Formula, Symmetry, Theory, Bandwidth of hyperbolic dispersion [eV], Average imaginary part of the interband relative permittivity (800–2500 nm)
Sc2Au2Ga, P4/mbm, DFT-r2SCAN, 0.00, 39
orthorhombic CuPtCa₃, No. 59, DFT-r2SCAN, 0.00, 24
NiRhAl2, Pmma, DFT-r2SCAN, 0.00, 30
tetragonal ZnZr₂Y, No. 99, DFT-r2SCAN, 0.00, 42
tetragonal Cu₄RhMg₅, No. 123, DFT-r2SCAN, 0.00, 43
tetragonal PdNb₄Ta₅, No. 123, DFT-r2SCAN, 0.00, 51
orthorhombic InAg₃Ba₃, No. 63, DFT-r2SCAN, 0.00, 35
monoclinic Mo₃Ta₄, No. 12, DFT-r2SCAN, 0.00, 37
orthorhombic RhNb₂Ti₅, No. 42, DFT-r2SCAN, 0.00, 55
tetragonal Al₂Pd₂Y, No. 139, DFT-r2SCAN, 0.00, 38
orthorhombic Al₃Ca₄Ge, No. 25, DFT-r2SCAN, 0.09, 17
monoclinic Al₂In₄La₃, No. 12, DFT-r2SCAN, 0.00, 33
orthorhombic In₄IrRhBa₂, No. 38, DFT-r2SCAN, 0.00, 31
tetragonal PtRuCa₂N, No. 123, DFT-r2SCAN, 0.00, 25
hexagonal RhTi₆Se₂, No. 189, DFT-r2SCAN, 0.00, 47
orthorhombic Rh₈GeSb₂, No. 71, DFT-r2SCAN, 0.00, 52